{"compound": "monoclinic (P21/c) ZrO2 with Al on 3.12% of the cation sites, Ga on 3.12% of the cation sites and compensating vacancies on 1.56% of the O sites", "system": "stress-free, one quasi-random Zr30AlGaO63 cell", "method": "HSE06 on r²SCAN+rVV10 geometries", "remark": "not checked against measurements", "energy above the polar orthorhombic phase (Pca2_1) [meV per formula unit]": -61.6}
{"compound": "centrosymmetric orthorhombic (Pbcn) Hf₀.₅Zr₀.₅O₂ with Sn dopants on 12.5% of the metal sites", "system": "zero pressure, one Hf₁₄Zr₁₄Sn₄O₆₄ SQS", "method": "HSE06 on r²SCAN+rVV10 geometries", "remark": "not checked against measurements", "energy above the polar orthorhombic phase (Pca2_1) [meV per formula unit]": -27.8}
{"compound": "P21/c monoclinic ZrO₂ with 6.25% Gd and 3.12% Si cation-site substitution and 1.56% compensating O-site vacancies", "system": "zero pressure, one Zr₂₉Gd₂SiO₆₃ SQS", "method": "LDA", "remark": "not checked against measurements", "energy above the polar orthorhombic phase (Pca2_1) [meV per formula unit]": -21.2}
{"compound": "antipolar Pbca polymorph of Hf₀.₅Zr₀.₅O₂ containing 6.25% lanthanum in its cation sublattice and 3.12% fluorine in its anion sublattice", "system": "zero pressure, one Hf₁₅Zr₁₅La₂O₆₂F₂ SQS", "method": "r2SCAN", "remark": "not checked against measurements", "energy above the polar orthorhombic phase (Pca2_1) [meV per formula unit]": -5.2}